Simulation summary

rev-vdW-DF2 run on α-cristobalite SiO2(101) slab bearing 4.9 single silanols (≡Si-OH) per square nanometer of surface, band of the C-C stretch of CH2 bonded to C and Si (mixed with the rock of CH3 bonded to C; C-C stretch of CH3 bonded to C; the lower in wavenumber of 2 such; one mode per cell) at the reacting site after the step O-H* + Si(nPr)(OMe)3 → O-Si(nPr)(OMe)2* + MeOH, 1.6 nm² per periodic cell (remark: the product may have lower forms) finished: mean length of the stretching bonds = 1.542 Å
DFT (r2SCAN) run on W-site Rh in amorphous WN, mean of the per-site values (remark: not checked against measurements; a learned potential made the glass; some hops end in hardly any well; sites were chosen for an easy hop of the host's atom) finished: barrier to hop into a neighbouring W vacancy = 0.82 eV
LDA + Kubo-Greenwood on PBEsol geometries run on Rh in Fm-3m, No. 225, randomly placed interstitial C atoms, 12.0 defects per 100 lattice sites, static lattice, directionally averaged (remark: not checked against measurements) finished: residual resistivity = 18.2 μΩ cm, residual resistivity per defect concentration = 1.5 μΩ cm per % of sites
HSE06 on r2SCAN geometries run on amorphous InGaZnO4, Zn atom (bonded to 4 O; 3.97 Å from the defect) at an O vacancy (charge 0; the missing O was bonded to 1 In, 1 Ga and 1 Zn; nearest metals In at 1.4 Å, Ga at 1.6 Å, Zn at 2.3 Å, Zn at 2.8 Å and Zn at 3.0 Å) (remark: such values missed their lab check; a learned potential made the glass) finished: quadrupole coupling C_Q of ⁶⁷Zn = -28.0 MHz
ωB97M-V//r2SCAN+rVV10 run on ZrCl4 adsorbed on hydroxylated monoclinic HfO2(-111), with 2.3 terminal OH, 2.3 bridging OH and 2.3 H2O per nm², adsorbed as the whole molecule, 0.76 per square nanometre (remark: not checked against measurements; a bond of the surface opens) finished: adsorption energy (negative if bound) = -2.99 eV
r2SCAN+rVV10 run on isolated slab with 5 metal-atom layers built from bulk P42/nmc Hf0.5Zr0.5O2 in the (101) orientation, 3 H2O adsorbed on each side of the slab per 45 Å² cell, Hf and Zr on alternating planes, indexed to a 3.6 × 3.6 × 5.2 Å bulk cell (remark: not checked against measurements; it may have no barrier to the lower form; only metastable) finished: polar displacement of the cations relative to the anions in the film's middle (in-plane magnitude) = 0.028 Å, polar displacement of the cations relative to the anions in the film's middle (out-of-plane magnitude) = 0.003 Å
vdW-DF2 run on imidazole adsorbed on bare Ru(0001), coverage 0.99 per nm², intact finished: shortest bond from adsorbate N to surface Ru = 2.24 Å
DFT (PBEsol) run on Ge(100)-2×1 saturated with one OH and one H per dimer (OH groups aligned on one side of the row), band of the O-H stretch of hydrogen-bonded OH bonded to Ge (one mode per cell) at the reacting site after the step O-H* + Hf(NMe2)4 → O-Hf(NMe2)3* + HNMe2, 1.3 nm² per periodic cell (remark: the product may have lower forms) finished: mean length of the stretching bonds = 1.010 Å
HSE06-D3(BJ)//r2SCAN+rVV10 run on amorphous Si3N4 with 4.3 NH2 and 4.3 NH per nm², etch step (*N)3SiF + HF(g) + H2O(g) → (*N)2SiF2 + *NH + H2O(g) (HF breaking the Si-N back bond, with H2O as the proton's relay), at the Si that starts bonded to F at 1.61, N at 1.74, N at 1.74 and N at 1.75 Å, whose 1.74 Å bond breaks, 1.16 nm² cell (remark: one patch of a glass that a learned potential made; one site of one small amorphous model; the surface is metastable, as it has a lower form) finished: calculated gap of the thin slab with its surface states (before the step) = 4.51 eV, highest occupied level of the slab (before the step, relative to vacuum) = -5.37 eV, lowest unoccupied level of the slab (before the step, relative to vacuum) = -0.86 eV
r2SCAN-D4//ωB97X-D3(BJ) run on the gas-phase dissociative electron attachment e⁻ + SiHBrI → SiHBr⁻ + I (remark: not checked against measurements) finished: thermochemical threshold energy at 0 K = 0.73 eV
B2GP-PLYP-D3(BJ)//ωB97X-D3(BJ) run on gas-phase ion-pair formation e⁻ + SeCl(NEtMe) → Se(NEtMe)⁺ + Cl⁻ + e⁻ (remark: not checked against measurements) finished: thermochemical threshold energy at 0 K = 6.49 eV
ωB97X-D3(BJ) run on gaseous SiH2(AsH3), name: (arsine)dihydridosilicon finished: Si-H distance (center to ligand) = 1.522 Å, Si-As distance = 2.411 Å, As-Si-H angle = 85 degrees, H-Si-H angle = 94 degrees